Simulation summary

When CuLaTe (space group P-6m2) (on the lattice of LaPdTe) is calculated with HSE12, the density of states within about 0.2 eV of the Fermi level is 0.107 states/eV per atom.